Simulation summary

| Crystal | Case | Functional | Remark | Net s spin on the atom (in its PAW sphere) [electrons] | Net p spin on the atom (in its PAW sphere) [electrons] |
|---|---|---|---|---|---|
| a-InGaZnO<sub>4</sub> (low density, 5.24 g/cc) | O atom (neighbours Ga at 1.91 Å (which has 3 O), Zn at 1.92 Å (4 O), Zn at 1.94 Å (3 O), Zn at 2.09 Å (4 O); 2.81 Å from the defect) at an O vacancy (charge +1; the missing O was bonded to 1 In, 1 Ga and 1 Zn; nearest metals Ga at 1.6 Å, Zn at 2.4 Å, In at 3.3 Å, Zn at 3.3 Å and Zn at 3.4 Å) | HSE06 on r²SCAN geometries | a learned potential made the glass; this form is never the stable one in HSE06 | 0.008 | 0.062 |